Task: estimate the r²SCAN ΔSCF on r²SCAN+rVV10 geometries result for a surface Zn atom (bonded to 3 O, and to N of the adsorbate; 1.1 Å below the adsorbate-free surface's top heavy atom) beside the adsorbed product of the step O-Sn(iPr)(NMe2)2* + H2O → O-Sn(iPr)(NMe2)(OH)* + HNMe2 (earlier: Sn(iPr)(NMe2)3 binds at O-H and loses NMe2 as HNMe2) on (0001) face of wurtzite-structure ZnO after hydroxylation, carrying 5.6 OH bridges per nm² (coverage 0.92 per nm²) (remark: its lab check passed, but had no case like this; the slab has an unscreened polarization field; the slab's own field lowers the top's lines by roughly 0.2 eV against the substrate's; the product may have lower forms).
Answer: core-level Zn 2p3/2 binding-energy shift (relative to the substrate's own line) 0.26 eV and initial-state part of the Zn 2p3/2 shift (relative to the substrate's own line) 0.26 eV